| Formula | Symmetry | Method | Bulk elastic modulus [GPa] |
|---|---|---|---|
| trigonal Ir2PtNaTe6 | P-31m | r2SCAN+rVV10 | 38 |